{"formula": "W(110) surface covered by half a monolayer of oxygen on triply coordinated sites in a (2×1) pattern", "case": "Mo(CO)6 adsorbed, surface cell area 1.13 nm², p = 10 Pa", "xc": "transition-state theory on optB88-vdW//r²SCAN+rVV10", "remark": "not checked against measurements; a bond of the adsorbed molecule is much longer than in the gas", "log₁₀ of the equilibrium fractional surface coverage of the undissociated molecule at 250 °C, reactions excluded": -8.0}
{"formula": "bare Co(0001) slab", "case": "reaction Mo(NtBu)2(NMe2)2 → Mo(NtBu)2(NMe2)* + NMe2* (Mo(NtBu)2(NMe2)2 = bis(tert-butylimido)bis(dimethylamido)molybdenum), 1.47 nm² supercell", "xc": "rev-vdW-DF2//r²SCAN+rVV10", "remark": "r2SCAN+rVV10 missed its lab check on barriers; from a constrained structure, not a true saddle", "surface reaction barrier starting from the adsorbed state [eV]": 0.12, "E_TS relative to the separated reactants [eV]": -2.07}